NaNbTe₂ (No. 194) | r²SCAN+rVV10 with independent particles and G0W0's gap (remark: on G0W0's gap) | theoretical maximum solar cell efficiency for a film 500 nm thick: 17.5 %